Within r²SCAN-D4//ωB97X-D3(BJ), the gas-phase reaction Si(CH3)3(OCH3) + Si(NH2)(OSiH3)3 → Si(CH3)3(NH2) + Si(OCH3)(OSiH3)3 (second reactant: a molecular model of an amino group on oxide; surface modeled: silicon oxynitride) (remark: not checked against measurements) is found to have an enthalpy barrier at 298 K with respect to the free reactants on the singlet potential energy surface of 76.6 kJ mol⁻¹.

Within one-shot HSE06 on r²SCAN+rVV10 orbitals and geometries, a free-standing wurtzite (P6_3mc) ZnO(0001) slab with 4 cation layers (2×2 periodicity, ion pairs adsorbed at 2 per 36 Å², OH⁻ on the positive side and H⁺ on the negative side) (remark: not checked against measurements) is found to have a surface energy (mean of both faces, relative to the crystal and free H2O at 0 K) of 0.45 J/m2 and a formation energy from bulk wurtzite (P63mc) and free H₂O molecules at 0 K of 125.8 meV per cation.

HfO₂ (hafnium oxide) (P2₁/c, No. 14) (baddeleyite cell with a < b < c and β = 100°, uniaxially strained normal to the (001) plane at fixed in-plane lattice parameters) was studied in r²SCAN, where its elastic strain energy per atom under a tensile strain of 9% equals 55.4 meV/atom.

Within ωB97M-V/SMD//B3LYP-D4, the oxidation of the Ge–H bond in the Ge cluster model GeH(GeH₃)₂-H by H₂O₂ in aqueous solution (extra explicit H2O: 2, etchant: 1 mol/L, mechanism: one-step oxidation) (remark: this method missed its lab check; B3LYP-D4 and ωB97M-V disagree, so the saddle may be misplaced; probably too high, as this functional overestimates saddles with a long O-O bond; ωB97M-V's barriers for Ge and SiGe are far above those from measured etch rates) is found to have a gas-phase electronic contribution to ΔG‡ at 25 °C of 123.4 kJ mol⁻¹, a continuum solvation component of the Gibbs free energy barrier at 25 °C of -2.9 kJ mol⁻¹, a zero-point component ΔE_ZPE of the Gibbs activation energy at 25 °C of -7.2 kJ mol⁻¹, a thermal correction to ΔH‡ at 25 °C (ZPE not included) of 2.8 kJ mol⁻¹ and an entropic contribution (−TΔS‡) to the Gibbs free energy of activation at 25 °C of 43.3 kJ mol⁻¹.

A C atom (in C3H5O2; bonded to 2 H and 2 C) of reacted EtCOOH (split into C3H5O2 (on Ti) and H (on Ti)) on bare TiN (100) substrate (coverage = 0.86/nm2) was studied in r²SCAN ΔSCF on r²SCAN+rVV10 geometries (remark: not checked against measurements; other products may be lower), where its initial-state part of the C 1s shift (relative to C bonded to 2 H and 2 C in gaseous EtCOOH, after adding the adsorbate-free surface's work function) equals -0.93 eV.

the reaction MoCp(CO)2(NO)(g) + 3 HCOOH(g) → Mo(s) + HCN(g) + 9 CO(g) + 5 H2(g) was studied in r²SCAN+rVV10//rev-vdW-DF2 (remark: this method missed its lab check, putting depositions too far uphill), where its electronic contribution to the reaction energy equals 11.02 eV, its ΔrG at 200 °C, pi = 1 bar for every gas equals 2.02 eV, its ΔrG at 300 °C, pi = 1 bar for every gas equals 0.47 eV and its ΔrG at 400 °C, pi = 1 bar for every gas equals -1.09 eV.

Within HSE, a Si vacancy near the HfO₂/Si(001) interface (in Si, 8.5 Å from interface 1 (upper Si(001) face in contact with HfO₂), site coordinated by 4 Si) (remark: one site in one model) is found to have a total spin magnetization in charge state -2 of 0.00 Bohr magnetons and a R_min(Si-Si) across the vacancy (charge -2) of 2.64 Å.

An O atom (bonded to 1 In and 3 Zn; 3.42 Å from the defect) at an O vacancy (charge +2; the missing O was bonded to 3 In; nearest metals In at 2.1 Å, In at 2.3 Å, In at 2.9 Å, Zn at 2.9 Å and Zn at 3.1 Å) in amorphous In-Zn oxide (In:Zn = 1:5) was studied in HSE06 on r²SCAN geometries (remark: such values missed their lab check; a learned potential made the glass; includes a lasting rearrangement of the glass), where its ¹⁷O C_Q equals -3.28 MHz.

Within PBE0-D3(BJ)//ωB97X-D3(BJ), the gas-phase conversion of Pt(CH₂CHCH₂)₂ to Pt(CH₂CHCH₂)(SiH₃) via silylation by Si₂H₆ with release of SiH₃CH₂CHCH₂ (remark: not checked against measurements) is found to have a H(TS) − ΣH(isolated starting reactants) at 298 K for step 2 of 2 on the singlet path of 5.4 kJ mol⁻¹.

the reaction Ru(EtCp)(dmpd)* → Ru(cyclo[C(CHCH3)CHCHCHCH])(dmpd)* + H* on Ru(0001) precovered with 1.3 dmpd per nm² (1.59 nm² cell, dmpd: 2,4-dimethylpentadienyl) was studied in optB88-vdW//rev-vdW-DF2 (remark: the same calculation in rev-vdW-DF2 missed its lab check on clean surfaces' barriers; any barrier to entering the layer is left out), where its transition-state level on the energy profile, with the gas-phase reactant as zero equals -0.64 eV.

Within transition-state theory on r²SCAN+rVV10, one H2O molecule in hydrogenated amorphous silicon carbonitride (SiCN:H) with 21% H (modelled as Si46N32C26H28) (remark: not checked against measurements; the glass is a bond-switching model; may hold only below about 10^1 Pa; for the intact gas, which may also react with the glass; may be too low, as a cell with no path isn't counted; uncertain by an order of magnitude or more; a real film may be far more permeable; in some cells a lower path may be missing) is found to have a log₁₀[P/(mol m⁻¹ s⁻¹ Pa⁻¹)] for the dilute gas at 25 °C, 4-cell median of -32.9.

Within r²SCAN on HSE06 geometries, Fe on Si's site in alpha-quartz SiO2 (P3221) (charge -1, spin 5/2, about C2 symmetry, nucleus: O with 2 Si at 1.61 to 1.63 Å, 4.31 Å from the atom with the most spin, mean of 2 alike) (remark: in a test radical the isotropic part was over 25% off the all-electron value) is found to have a ¹⁷O Fermi contact term of -0.49 MHz and a ¹⁷O anisotropic HFCC A_aniso (A∥ = A_iso + 2A_aniso) of -0.30 MHz.